Computed values

Formula & System & Method & Remark & Adsorption energy relative to that on the clean surface (positive = destabilized) [eV] \\
\hline
CH3CH(CH3)OH adsorbed on Rh(111) precovered with 1.9 acac per nm² & 1.57 nm² cell, acac: acetylacetonate & r²SCAN+rVV10//rev-vdW-DF2 & the same calculation in rev-vdW-DF2 missed its lab check on clean surfaces; the slab's lower magnetic state isn't used; the clean surface's cell may differ in width & -0.30 \\